Calculated properties

At the r2SCAN+SOC level, CrTiB3 (Cmcm) shows a local orbital moment on Cr with [0.85 0.01 1] as the spin quantisation axis of -0.015 μB and a Cr orbital magnetic moment (spin quantization axis along [0 2 −1]) of -0.011 μB.